DFT results

| crystal | case | functional | remark | O 1s XPS binding energy shift (initial-state approximation) referenced to the mean of all O sites in the defect-free film [eV] | O 1s binding energy shift without final-state effects, relative to the same atom in the absence of the defect [eV] |
|---|---|---|---|---|---|
| amorphous InGaZnO4 of low density (5.53 g/cm³) | O atom (bonded to 2 Ga and 2 Zn; 2.82 Å from the defect) at interstitial H (charge -1; as a hydroxyl; nearest metals Ga at 2.4 Å, Ga at 2.5 Å, Zn at 2.5 Å, Zn at 2.7 Å and In at 2.9 Å) | r2SCAN | not checked against measurements; a learned potential made the glass; metals trap two of the electrons, and in HSE06 such forms are almost never as stable as charge +1; includes a lasting rearrangement of the glass; without the cell's charged background, about 0.2 eV higher per unit of positive charge; with the core hole its sign may differ | -0.13 | 0.03 |